Simulation summary

Calculations on Ga3Cu3SeS5 [P31m] with HSE06 yield an atomic volume of 18 Å³ per atom. With PBEsol, we obtain for Au2 Ba3 P4 Zn2 [P-3m1, no. 164] (at 8 GPa) an atomic volume of 22 Å³ per atom. Calculations on P1 Ta1 [I4_1md, no. 109] (-1% uniaxial strain along [001]) with HSE06 yield an atomic volume of 16 Å³ per atom. Calculations on KPH [P1] (+1.5% uniaxial strain along [100]) with PBEsol yield an atomic volume of 24 Å³ per atom.